DFT results

Within LDA+SOC, a (110) slab of tetragonal Y2TeSe in P4mm (14.5-Å-thick slab) is found to have an E_surf of 0.55 J/m^2.
Within r²SCAN, a (11-20) slab of hexagonal SrPdSb in P-6m2 (6.8-Å-thick slab) is found to have an E_surf of 0.97 J/m^2.
The (001) surface of Zr2N in I41/amd (11.9 Å film) was studied in PBEsol, where its E_surf equals 1.92 J/m^2.
A (11-20) slab of trigonal BaZnOS in P3m1 (6.0-Å-thick slab) was studied in HSE06, where its E_surf equals 0.48 J/m^2.
Within EAM (force field), a (001) slab of orthorhombic FeCoNi3 in Cmcm (13.9-Å-thick slab) is found to have an E_surf of 1.85 J/m^2.
A (111) slab of cubic Ti2Rh6B in Fm-3m (18.0-Å-thick slab) was studied in SCAN+rVV10 (remark: doubtful: it includes the strain energy of another functional's geometry), where its E_surf equals 2.74 J/m^2.
A (100) slab of tetragonal BaMgAsF in P4/nmm (13.1-Å-thick slab) was studied in r²SCAN, where its E_surf equals 0.82 J/m^2.
Within r2SCAN+D3(BJ)-ATM+SOC, a (101) slab of tetragonal Zr2N2O in I4/mmm (3.8-Å-thick slab) (remark: doubtful: it includes the strain energy of another functional's geometry) is found to have an E_surf of 1.07 J/m^2.
A (11-20) slab of hexagonal BaCdOS in P63mc (6.3-Å-thick slab) was studied in PBEsol+D3 (remark: doubtful: it includes the strain energy of another functional's geometry), where its E_surf equals 0.82 J/m^2.
A (101) slab of tetragonal Sc2Rh4Pt2B in I4/mmm (4.6-Å-thick slab) was studied in SevenNet-0 (machine-learned potential), where its E_surf equals 1.45 J/m^2.
Within WC, a (110) slab of monoclinic FeAuSb4 in P2/m (6.3-Å-thick slab) (remark: doubtful: it includes the strain energy of another functional's geometry) is found to have an E_surf of 0.72 J/m^2.
Within r²SCAN, a (11-20) slab of wurtzite AlAs in P63mc (18.0-Å-thick slab) is found to have an E_surf of 0.79 J/m^2.
A (101) slab of tetragonal Mg5Zn4Al4 in I4/m (3.8-Å-thick slab) was studied in PET-OMAD-S (machine-learned potential), where its E_surf equals 0.96 J/m^2.
Within vdW-DF2, a (100) slab of tetragonal ScCo2BSi in I4mm (3.6-Å-thick slab) (remark: doubtful: it includes the strain energy of another functional's geometry) is found to have an E_surf of 2.02 J/m^2.
Within BLYP, a (10-11) slab of rhombohedral Ir3Cu2 in R-3m (9.2-Å-thick slab) (remark: doubtful: it includes the strain energy of another functional's geometry) is found to have an E_surf of 1.95 J/m^2.
Within r2SCAN+D3(BJ), a (11-20) slab of rhombohedral CdCN2 in R-3m (8.8-Å-thick slab) is found to have an E_surf of 0.72 J/m^2.